Q: What does LAK give for ordered Ga0.5In0.5N (P-4m2)?
A: The reciprocal of the direction-averaged inverse hole effective mass is 0.232 mₑ.